First-principles data

Within r²SCAN+rVV10, InTcHf₂ (Fm3̄m) (partner: Mg(0001)) is found to have a DFT (r2SCAN+rVV10) work of adhesion to the magnesium (0001) surface of 1.71 J/m², an adhesion-to-cohesion ratio for contact with magnesium (0001) at the r²SCAN-rVV10 level of 1.209 and an interface energy with Mg(0001) (r2SCAN+rVV10) of 0.88 J/m².
rock-salt HfN (Fm-3m) was studied in r²SCAN+rVV10, where its DFT (r2SCAN+rVV10) work of adhesion to the magnesium (0001) surface equals 1.43 J/m², its interface energy with Mg(0001) (r2SCAN+rVV10) equals 1.23 J/m² and its adhesion-to-cohesion ratio for contact with magnesium (0001) at the r²SCAN-rVV10 level equals 1.012.
Within r²SCAN+rVV10, V3C (Cmcm) is found to have a DFT (r2SCAN+rVV10) work of adhesion to the magnesium (0001) surface of 2.78 J/m².
Within r²SCAN+rVV10, Be₃Co (I4/mmm) (partner: Mg(0001), face: (1 1 2)) is found to have a DFT (r2SCAN+rVV10) work of adhesion to the magnesium (0001) surface of 2.56 J/m², an adhesion-to-cohesion ratio for contact with magnesium (0001) at the r²SCAN-rVV10 level of 1.804 and an interface energy with Mg(0001) (r2SCAN+rVV10) of 0.94 J/m².
Within r²SCAN+rVV10, In₃Rh₂Lu₃ (P6̄2m) is found to have a DFT (r2SCAN+rVV10) work of adhesion to the magnesium (0001) surface of 1.97 J/m² and an adhesion-to-cohesion ratio for contact with magnesium (0001) at the r²SCAN-rVV10 level of 1.39.
LiNi4Zn8 (I4/mmm) (partner: Mg(0001), face: (1 1 0)) was studied in r²SCAN+rVV10, where its DFT (r2SCAN+rVV10) work of adhesion to the magnesium (0001) surface equals 2.26 J/m² and its adhesion-to-cohesion ratio for contact with magnesium (0001) at the r²SCAN-rVV10 level equals 1.595.
Cd₈Ni₄Na (I4/mmm) (partner: Mg(0001), face: (1 1 0)) was studied in r²SCAN+rVV10, where its DFT (r2SCAN+rVV10) work of adhesion to the magnesium (0001) surface equals 1.86 J/m² and its adhesion-to-cohesion ratio for contact with magnesium (0001) at the r²SCAN-rVV10 level equals 1.311.
Within r²SCAN+rVV10, YSr₂O₃ (Immm) (partner: Mg(0001), face: (0 1 0)) is found to have a DFT (r2SCAN+rVV10) work of adhesion to the magnesium (0001) surface of 1.30 J/m², an adhesion-to-cohesion ratio for contact with magnesium (0001) at the r²SCAN-rVV10 level of 0.92 and an interface energy with Mg(0001) (r2SCAN+rVV10) of -0.02 J/m².
BeGeAs₂ (I4̄2d) was studied in r²SCAN+rVV10, where its DFT (r2SCAN+rVV10) work of adhesion to the magnesium (0001) surface equals 1.29 J/m².
Within r²SCAN+rVV10, Mg₅CaAs₄ (P3̄m1) is found to have a DFT (r2SCAN+rVV10) work of adhesion to the magnesium (0001) surface of 0.64 J/m², an interface energy with Mg(0001) (r2SCAN+rVV10) of 0.77 J/m² and an adhesion-to-cohesion ratio for contact with magnesium (0001) at the r²SCAN-rVV10 level of 0.451.
Within r²SCAN+rVV10, NiScP (Pnma) (partner: Mg(0001), face: (0 0 1)) is found to have a DFT (r2SCAN+rVV10) work of adhesion to the magnesium (0001) surface of 2.23 J/m² and an adhesion-to-cohesion ratio for contact with magnesium (0001) at the r²SCAN-rVV10 level of 1.573.
Within r²SCAN+rVV10, AlEr₂Si₃ (Pnma) is found to have a DFT (r2SCAN+rVV10) work of adhesion to the magnesium (0001) surface of 1.36 J/m², an interface energy with Mg(0001) (r2SCAN+rVV10) of 0.51 J/m² and an adhesion-to-cohesion ratio for contact with magnesium (0001) at the r²SCAN-rVV10 level of 0.958.